Simulation summary

According to RPBE, Ge substituting for Ru at the Σ3 (111)[1-10] symmetric tilt grain boundary in CsCl-type RuAl (one solute atom per 0.62 nm²) (remark: not checked against measurements) has a segregation energy from a substitutional site in bulk RuAl (negative if bound) (most stable site) of -0.89 eV.